amorphous InGaZnO4 of low density (5.24 g/cm³), Zn atom (bonded to 4 O at 1.87 to 2.23 Å), defect-free, quenched sample 7 by HSE06 on r2SCAN geometries (remark: such values missed their lab check; a learned potential made the glass) => nuclear quadrupole coupling constant C_Q of ⁶⁷Zn -33.3 MHz
amorphous phase of In-Ga-Zn-O with 2:1:1 cation stoichiometry, Zn atom (bonded to 5 O; 3.48 Å from the defect) at an O vacancy holding one H (charge -1; as H on metal; the missing O was bonded to 1 In, 1 Ga and 1 Zn; nearest metals Zn at 1.9 Å, In at 2.2 Å, Ga at 2.4 Å, Ga at 3.0 Å and Ga at 3.4 Å) by r²SCAN (remark: such values missed their lab check; a learned potential made the glass; metals trap two of the electrons, and in HSE06 such forms are almost never as stable as charge +1; includes a lasting rearrangement of the glass) => nuclear quadrupole coupling constant C_Q of ⁶⁷Zn -11.4 MHz, η (EFG) 0.24
amorphous phase of In-Ga-Zn-O with 4:2:3 cation stoichiometry, Zn atom (bonded to 4 O at 1.96 to 1.99 Å), defect-free, melt-quenched sample 2 by LAK on r2SCAN geometries (remark: such values missed their lab check; a learned potential made the glass; the sign means little, as η is near 1) => nuclear quadrupole coupling constant C_Q of ⁶⁷Zn 6.9 MHz
amorphous phase of In-Ga-Zn-O with 1:3:6 cation stoichiometry, Zn atom (bonded to 5 O; 3.65 Å from the defect) at interstitial H (charge -1; as a hydroxyl; nearest metals Ga at 2.3 Å, Zn at 2.4 Å, Zn at 2.7 Å, Zn at 2.8 Å and In at 3.0 Å) by LAK on r2SCAN geometries (remark: such values missed their lab check; a learned potential made the glass; metals trap two of the electrons, and in HSE06 such forms are almost never as stable as charge +1) => nuclear quadrupole coupling constant C_Q of ⁶⁷Zn 19.8 MHz
amorphous phase of In-Ga-Zn-O with 2:1:3 cation stoichiometry, Zn atom (bonded to 4 O and 1 H; to 4 O without the defect; 1.65 Å from the defect) at interstitial H (charge -1; as H on metal; nearest metals Zn at 1.6 Å, Zn at 1.7 Å, In at 2.9 Å, In at 3.1 Å and Zn at 3.3 Å) by LAK on r2SCAN geometries (remark: such values missed their lab check; a learned potential made the glass; usually not the lowest form at this charge) => nuclear quadrupole coupling constant C_Q of ⁶⁷Zn 15.4 MHz
amorphous In-Zn oxide (In:Zn = 1:5), Zn atom (bonded to 4 O; 3.02 Å from the defect) at an O vacancy (charge 0; the missing O was bonded to 4 Zn; nearest metals Zn at 1.7 Å, Zn at 1.9 Å, Zn at 2.1 Å, Zn at 2.8 Å and Zn at 2.9 Å) by HSE06 on r2SCAN geometries (remark: such values missed their lab check; a learned potential made the glass; it may ionize in a larger cell) => nuclear quadrupole coupling constant C_Q of ⁶⁷Zn 12.6 MHz
amorphous Ga-Zn oxide (Ga:Zn = 2:1), Zn atom (bonded to 4 O at 1.93 to 2.06 Å), defect-free, quenched sample 1 by r2SCAN with semicore states (remark: such values missed their lab check; a learned potential made the glass) => nuclear quadrupole coupling constant C_Q of ⁶⁷Zn 17.0 MHz
amorphous ternary oxide containing gallium and zinc in a mole ratio of 1 to 1, Zn atom (bonded to 4 O; 3.30 Å from the defect) at interstitial H (charge -1; as H on metal; nearest metals Zn at 1.7 Å, Zn at 1.9 Å, Ga at 2.4 Å, Ga at 3.2 Å and Zn at 3.3 Å) by HSE06 on r2SCAN geometries (remark: such values missed their lab check; a learned potential made the glass; usually not the lowest form at this charge; the sign means little, as η is near 1) => nuclear quadrupole coupling constant C_Q of ⁶⁷Zn -22.5 MHz
amorphous ternary oxide containing gallium and zinc in a mole ratio of 1 to 2, Zn atom (bonded to 4 O at 1.93 to 2.18 Å), defect-free, melt-quenched sample 2 by LAK on r2SCAN geometries (remark: such values missed their lab check; a learned potential made the glass) => nuclear quadrupole coupling constant C_Q of ⁶⁷Zn 25.3 MHz
amorphous ternary oxide containing indium and zinc in a mole ratio of 1 to 3, Zn atom (bonded to 4 O; 3.17 Å from the defect) at an O vacancy (charge +2; the missing O was bonded to 1 In and 3 Zn; nearest metals In at 2.1 Å, Zn at 2.3 Å, Zn at 2.7 Å, Zn at 3.1 Å and Zn at 3.2 Å) by LAK on r2SCAN geometries (remark: such values missed their lab check; a learned potential made the glass) => nuclear quadrupole coupling constant C_Q of ⁶⁷Zn -30.1 MHz